($\bar{1}$11)-oriented monoclinic HfO$_2$ after surface hydroxylation (2.3 × 10¹⁴ terminal and 2.3 × 10¹⁴ bridging OH groups/cm²), surface Hf atom (bonded to 6 O, and to O of the adsorbate; 1.8 Å below the adsorbate-free surface's top heavy atom) beside intact adsorbed H2O, coverage 0.76 per nm²
functional: r2SCAN+rVV10
shortest bond length Hf-O: 2.05 Å
longest bond length Hf-O: 2.24 Å
bond length Hf-O (to the adsorbate): 2.29 Å